Ba2Ga2O5 (Imma) by DFT-PBEsol => lowest optical phonon at the zone centre (negative if imaginary) -152.2 cm⁻¹